GGA-PBEsol gives Ge randomly substituted for Ru in Ru [P6₃/mmc] (3.1 per 100 lattice sites) a typical distance from Ge to the nearest Ge of 3.74 Å, a typical distance from Ge to the nearest Ru of 2.63 Å and a typical distance from Ru to the nearest Ru of 2.61 Å.